DFT results

In0.6875Al0.3125As/InAs on In0.6875Al0.3125As(001)
functional: HSE06 + SOC
Ec(InAs) - Ec(In0.6875Al0.3125As): -0.422 eV
Ev(In0.6875Al0.3125As) - Ev(InAs): -0.240 eV
calculated band gap of In0.6875Al0.3125As: 0.980 eV
calculated band gap of InAs: 0.318 eV

Si/Si0.8125Ge0.1875 on Si0.5Ge0.5(001)
functional: HSE06 + SOC
Ec(Si0.8125Ge0.1875) - Ec(Si): 0.144 eV
Ev(Si) - Ev(Si0.8125Ge0.1875): -0.0876 eV
calculated band gap of Si: 0.793 eV
calculated band gap of Si0.8125Ge0.1875: 0.849 eV